Computed values

* half-Heusler MgNiSb (space group F-43m): r²SCAN plasma energy (minimum over polarisation directions) 5.88 eV, Ep,mid/Ep,max of the three principal plasma energies 1, flat-surface absorptance averaged over the solar spectrum 45 %, luminous transmittance in daylight (200 nm film) 7 %, plasmonic quality factor −ε1/ε2 at 555 nm 0.00, R(555 nm) 10 %
* NbMoTe4 (space group P-6m2), wavelength: 3540, thickness: 10: r²SCAN plasma energy (minimum over polarisation directions) 0.81 eV, Ep,mid/Ep,max of the three principal plasma energies 1, photon-energy span of the optically clear window above the lowest-lying plasmon mode 0.12 eV, R(3540 nm) 68 %, plasmonic quality factor −ε1/ε2 at 3540 nm 1.06, L* 72